Simulation summary

## KLa2NbO6 in C2/m, +3% biaxial (010) strain at constant perpendicular cell length
DFT-PBEsol results
remark: without LO-TO splitting
top zone-centre optical mode: 760 cm^-1

## beta-Co2P2O7
DFT-PBEsol results
remark: without LO-TO splitting
top zone-centre optical mode: 1132 cm^-1

## LiZn2GaSe4 in I-42m
HISS results
remark: without LO-TO splitting
top zone-centre optical mode: 363 cm^-1

## PbLaLiSeTe2 in Cmcm
DFT-PBEsol results
remark: without LO-TO splitting
top zone-centre optical mode: 342 cm^-1

## W5Fe in P4/mmm
DFT (r2SCAN) results
remark: without LO-TO splitting
top zone-centre optical mode: 255 cm^-1

## LaAgMo2O8 in I-4, 5 GPa
DFT (r2SCAN) results
remark: without LO-TO splitting
top zone-centre optical mode: 900 cm^-1

## Fr2WOCl5 in I4mm, +3% biaxial strain in the (001) plane
PET-MAD-S 1.6 (machine-learned potential) results
remark: without LO-TO splitting
top zone-centre optical mode: 972 cm^-1

## TaAuZn4 in P6/mmm
DFT-PBEsol results
remark: without LO-TO splitting
top zone-centre optical mode: 246 cm^-1

## GaAl2As3 in C222
PET-OMAD-S (machine-learned potential) results
remark: without LO-TO splitting
top zone-centre optical mode: 369 cm^-1

## TaCrC in P3m1, biaxially strained by +0.75% in the (11-20) plane
DFT (r2SCAN) results
remark: without LO-TO splitting
top zone-centre optical mode: 657 cm^-1

## TiMoN in P4/nmm, in the unit cell of HfMoN
PET-MAD-S 1.6 (machine-learned potential) results
remark: without LO-TO splitting
top zone-centre optical mode: 548 cm^-1

## C2Cl4S2 in P21/c, at 1.5 GPa
rVV10 results
remark: without LO-TO splitting
top zone-centre optical mode: 791 cm^-1

## Nb2MoRu in Fm-3m
vdW-DF-C09 results
remark: without LO-TO splitting
top zone-centre optical mode: 226 cm^-1

## SrBeSbH in P3m1
r2SCAN+D4 results
remark: without LO-TO splitting
top zone-centre optical mode: 1510 cm^-1

## Ta2WTiC4 in Amm2
DFT-PBEsol results
remark: without LO-TO splitting
top zone-centre optical mode: 707 cm^-1

## Mn3Mg2STe4 in R3m
DFT (r2SCAN) results
remark: not the ground state; without LO-TO splitting
top zone-centre optical mode: 361 cm^-1